Computed values

We ran HSE06-D3(BJ)//r2SCAN+rVV10 on the etch step (*Si)GeCl3 + Cl(g) → *Si• + GeCl4(g) (Cl• breaking the last Ge-Si back bond, from the Ge side; once the site has reacted with 2 Cl2; Ge in place of the reacting Si atom) on Si(100)-(2×1):Cl with one Cl on each dimer atom (1.18 nm² supercell) (remark: not checked against measurements; includes the strain of a crowded layer; without the halogen atom's spin-orbit coupling) and found that its adsorption energy E<sub>ads</sub> prior to reaction, with negative values for exothermic adsorption is -0.31 eV and its reaction energy ΔE = E(separated products) − E(separated reactants) is -3.53 eV.
When the reaction O-SiH3* + N2O → O-SiH2(OH)* + N2 (oxidant's insertion; following O-H* + SiH3(NiPr2) → O-SiH3* + HNiPr2; the grafted Si is bonded to one O of the surface) on alpha-cristobalite SiO<sub>2</sub> (101) surface, single silanol coverage 4.9 /nm² (1.63 nm² supercell) is calculated with ωB97M-V//r2SCAN+rVV10 with a CCSD(T) cluster correction (remark: not checked against measurements), the E<sub>ads</sub> of the unreacted molecule (negative = bound) is -0.30 eV, the net reaction energy including product desorption, from separated reactants to separated products is -4.66 eV, the ΔE<sub>rxn</sub> from the separated reactants to the adsorbed products, prior to desorption is -4.84 eV and the desorption energy of the gas-phase product is 0.17 eV.